Simulation summary

With r²SCAN, we obtain for the halfway point of 1/6[11-2] slip on the (111) plane in random fcc Al0.917Ga0.083 (no segregation) (remark: not checked against measurements) a generalized stacking fault energy of 186 mJ/m².